DFT results

IrGa$_{2}$ intermetallic [Fm-3m, No. 225] / DFT-r2SCAN / average DOS within approximately ±0.2 eV of the Fermi level: 0.410 states/eV per atom / mean magnitude of the group velocity on the Fermi surface: 9.097 10⁵ m/s / orientationally averaged unscreened plasma frequency: 7.649 eV / mean ρ$_{0}$ × λ over crystal directions: 8.656 10⁻¹⁶ Ω m²
VPd2Pt [P4/mmm], -2.4% biaxial strain in the (100) plane, other dimensions held / HISS / average DOS within approximately ±0.2 eV of the Fermi level: 0.374 states/eV per atom / spin polarization near E$_{F}$: 12.37 % / maximum local spin moment: 1.847 μ_B / E$_{strain}$: 25.09 meV atom⁻¹ / average in-plane normal stress (+ tensile, − compressive): -11.98 GPa
YNb2Ge2 [I4/mmm], on the lattice of YV2Ge2 / rSCAN / average DOS within approximately ±0.2 eV of the Fermi level: 0.276 states/eV per atom
Zr2GaC [P63/mmc] / rev-vdW-DF2 / average DOS within approximately ±0.2 eV of the Fermi level: 0.372 states/eV per atom
Ca$_{4}$FeN$_{2}$NiPt$_{2}$ [I4/mmm, No. 139], (001) plane strained biaxially by +0.8% / DFT-r2SCAN / average DOS within approximately ±0.2 eV of the Fermi level: 0.250 states/eV per atom / spin polarization near E$_{F}$: 59.22 % / maximum local spin moment: 2.212 μ_B / E$_{strain}$: 1.158 meV atom⁻¹ / average in-plane normal stress (+ tensile, − compressive): 1.303 GPa
SrNiAuCd intermetallic [R3m, No. 160], in the unit cell of SrNiAuZn / HSE12 / average DOS within approximately ±0.2 eV of the Fermi level: 0.295 states/eV per atom / mean magnitude of the group velocity on the Fermi surface: 7.865 10⁵ m/s
TiCuAl$_{2}$ intermetallic [Imm2, No. 44], in the unit cell of CoCuAl$_{2}$ / DFT-r2SCAN / average DOS within approximately ±0.2 eV of the Fermi level: 0.744 states/eV per atom / mean magnitude of the group velocity on the Fermi surface: 3.918 10⁵ m/s / orientationally averaged unscreened plasma frequency: 5.409 eV / mean ρ$_{0}$ × λ over crystal directions: 7.614 10⁻¹⁶ Ω m²
Mg$_{3}$Ni$_{2}$Cu intermetallic [Cmmm, No. 65] / r2SCAN+rVV10 (remark: doubtful) / average DOS within approximately ±0.2 eV of the Fermi level: 0.427 states/eV per atom
TaPt2Ni [I-4m2] / N12 / average DOS within approximately ±0.2 eV of the Fermi level: 0.392 states/eV per atom / mean magnitude of the group velocity on the Fermi surface: 4.728 10⁵ m/s
yttrium aluminum carbide (Y$_{6}$Al$_{2}$C) [Fm-3m, No. 225], in the unit cell of Y$_{6}$Al$_{2}$O / DFT (LDA) (remark: doubtful: the average over energy may be far from the value at the Fermi level itself, and can even change the other way) / average DOS within approximately ±0.2 eV of the Fermi level: 0.658 states/eV per atom
AgPdZn$_{2}$ intermetallic [P4/mmm, No. 123] / DFT-PBEsol / average DOS within approximately ±0.2 eV of the Fermi level: 0.328 states/eV per atom / stiffness matrix element C11: 210.6 GPa / stiffness matrix element C12: 71.87 GPa / stiffness matrix element C13: 140.2 GPa / stiffness matrix element C33: 137.7 GPa / stiffness matrix element C44: 80.02 GPa
WMo [P21/m] / LDA (VWN) / average DOS within approximately ±0.2 eV of the Fermi level: 0.558 states/eV per atom / mean magnitude of the group velocity on the Fermi surface: 7.185 10⁵ m/s